Computed values

* Li3Cd28VSe32 (P-42m), ion: Ag, by: interstitial, directions: 1: a learned potential (on structures that it relaxed and DFT didn't) ML-potential diffusion barrier for interstitial silver along the most favourable path 0.39 eV